Simulation summary

HSE06 with independent particles predicts that monoclinic BrF5MoTl3 (Cm) (wavelength: 193) has an α at 193 nm based on the HSE06 electronic structure of 61.13 per μm, an independent-particle optical dielectric constant from the HSE06 band structure of 3.45 and an Abbe number from the HSE06 band structure of 22.9.
HSE06 with independent particles predicts that monoclinic Bi3LuO6 (P21/c) (wavelength: 193) has an α at 193 nm based on the HSE06 electronic structure of 89.22 per μm, an independent-particle optical dielectric constant from the HSE06 band structure of 5.36 and an Abbe number from the HSE06 band structure of 18.2.
HSE06 with independent particles predicts that hexagonal F3Fe (P6322) (wavelength: 193) has an α at 193 nm based on the HSE06 electronic structure of 33.60 per μm, an independent-particle optical dielectric constant from the HSE06 band structure of 2.52 and an Abbe number from the HSE06 band structure of 35.5.